Simulation summary

We ran r2SCAN+rVV10 on Y-doped polar orthorhombic HfO$_{2}$ (Pca2₁) with Y on 12.5% of cation sites and charge-compensating vacancies on 3.12% of O sites (Hf$_{28}$Y$_{4}$O$_{62}$ SQS (one configuration), (001) film strained biaxially by -2%, collective polarization reversal, o-t-o path) and found that its average displacement of the anions with respect to the cations is 0.421 angstrom and its path-averaged effective charge of an anion is -2.06 e.